Crystal; System; Method; Remark; Result
gaseous Mo(OHCH2O)(OH)I2; -; ωB97M-V//ωB97X-D3(BJ); -; 2S + 1 of the lowest-energy spin state 3
a-InGaZnO4 model prepared by cooling at 270 K/ps; "O atom (neighbours Zn at 1.95 Å (which has 4 O), Zn at 1.97 Å (4 O), In at 2.21 Å (4 O), In at 2.49 Å (5 O); 3.15 Å from the defect) at an O vacancy (charge +1; the missing O was bonded to 1 In and 2 Zn; nearest metals Zn at 1.7 Å, In at 1.9 Å, Zn at 2.3 Å, In at 3.3 Å and Zn at 3.3 Å)"; DFT (r2SCAN); "not checked against measurements; a learned potential made the glass; it may ionize in a larger cell; this form is never the stable one in HSE06"; "¹⁷O isotropic hyperfine coupling constant -79.0 MHz; oxygen-17 principal hyperfine parameter A of smallest magnitude -64.0 MHz; principal ¹⁷O hyperfine coupling constant of intermediate magnitude -64.0 MHz; largest-magnitude principal value of the ¹⁷O hyperfine tensor -110 MHz"
one Ir atom on free-standing monolayer 1T-HfSe2 with one Se vacancy in the upper face; -; r2SCAN+rVV10; this method missed its lab check; "−ΔE_ads at the most stable site, relative to the free atom 7.31 eV; energy at the most stable site relative to bulk Ir 0.27 eV; ΔE at the most stable site, relative to an adatom on the defect-free sheet -2.43 eV"
SiO2 on (001) silicon (model 3); "Si atom (bonded to 3 O at 1.62 to 1.63 Å and 1 Si at 2.33 Å; 0.5 Å into the Si from the interface) in a stack"; r2SCAN ΔSCF on HSE06 geometries; "atoms' shifts narrowly missed their lab check; one small model of the interface; the frozen core made Si's shifts 12% too large in test molecules"; Si 2p binding energy shift relative to the average inside the Si layer 2.26 eV
α-molybdenum monoboride; geometry optimized at the r²SCAN level; hybrid DFT (HSE06); -; "resistivity–mean free path product for transport along a, constant-λ approximation 9.32 ×10⁻¹⁶ Ω m²; (ρ₀λ)_c, constant mean free path 14.2 ×10⁻¹⁶ Ω m²; ratio λ/⟨σ⟩ of mean free path to direction-averaged conductivity (constant λ) 10.5 ×10⁻¹⁶ Ω m²"
native oxide of molybdenum, modeled as amorphous MoO3 with 4.1 OH per nm²; "reaction O-[C3H9Si]* + HfCl4 → O-HfCl3* + [C3H9Si]Cl at a full inhibitor layer of (dimethylamino)trimethylsilane (bound by SiMe3(NMe2) + H* → SiC3H9* + C2H7N; 2.7 per nm²), 1.46 nm² supercell, gas pressure 10 Pa"; transition-state theory on HSE06-D3(BJ)//r2SCAN+rVV10; "not checked against measurements; an unconfirmed saddle; one patch of a glass that a learned potential made; with estimated vibrations"; common logarithm of the forward reaction rate coefficient (per second, from the adsorbed state) at 250 °C -3.2
the gas-phase reaction MoOF4 + Si(CH3)(OSiH3)3 → MoO(CH3)F3 + SiF(OSiH3)3; "second reactant: a molecular model of a methyl; surface modeled: a low-k organosilicate"; PW6B95-D3(BJ)//ωB97X-D3(BJ); not checked against measurements; enthalpy of reaction at 298 K -29.4 kJ mol⁻¹
isolated slab of 6 cation layers cut parallel to the (001) plane of β-Ga2O3 (space group C2/m); indexed on a 12.2 × 3.0 × 5.8 Å cell, 2×1 cell, with 2 × (O replaced by NH) on each face per 37 Å² cell; r2SCAN+rVV10; not checked against measurements; "average bond length of 3-fold coordinated surface O 1.90 Å; average Bader charge of 3-fold coordinated surface O -1.30 e; average bond length of 4-fold coordinated surface O 2.02 Å; average Bader charge of 4-fold coordinated surface O -1.31 e"